First-principles data

| compound | space group | method | result |
|---|---|---|---|
| KPuO2 | R-3m | DFT-r2SCAN | site moments (Pu) 4.40 μB; site moments (O) -0.05 μB |
| SrRh2Sb2 | I4/mmm | DFT-r2SCAN | permittivity at 633 nm (ε1) 0.62; permittivity at 633 nm (ε2) 14 |
| Fr5PaO5 | C2/m | r²SCAN + spin-orbit coupling | valence spin splitting 0.00 meV; valence spin splitting coefficient α 0.00 eV Å; conduction spin splitting 0.00 meV; conduction spin splitting coefficient α 0.00 eV Å |
| Ni3AgSb8 | R-3 | DFT-r2SCAN | reflectance (450 nm) 64 %; reflectance (550 nm) 67 %; reflectance (633 nm) 66 %; reflectance (650 nm) 65 % |
| AmP2O7 | Pca2_1 | DFT-r2SCAN | calculated least direct gap 0.87 eV; calculated band gap with spin-orbit coupling 0.80 eV |
| La3MnSe6 | Cmc2_1 | r²SCAN+rVV10 | formation energy -1.87 eV/atom |
| Ba2Pt2In3Sn | Cm | DFT-r2SCAN | states at Fermi level with spin-orbit coupling 0.51 per eV per atom |
| Sr8Sb5Te | I-4 | r²SCAN+rVV10 | volume 35.1 Å³/atom |
| C5H7Cl3N2O | P2_1/c | r²SCAN + spin-orbit coupling | valence spin splitting 0.00 meV; valence spin splitting coefficient α 0.00 eV Å; conduction spin splitting 0.00 meV; conduction spin splitting coefficient α 0.00 eV Å |
| AgAs2O6 | C2/c | DFT-r2SCAN | mean Bader charge (Ag) 1.16 e; mean Bader charge (As) 2.83 e; mean Bader charge (O) -1.14 e |
| BaZn2SnBi | P4/nmm | r²SCAN+rVV10 | mean Bader charge (Ba) 1.27 e; mean Bader charge (Zn) -0.05 e; mean Bader charge (Sn) -0.67 e; mean Bader charge (Bi) -0.51 e |
| CsHgAsSe3 | P2_1/c | r²SCAN+rVV10 | nearest neighbours (As–Se) 2.38 Å; nearest neighbours (Hg–Se) 2.60 Å; nearest neighbours (Cs–Se) 3.64 Å |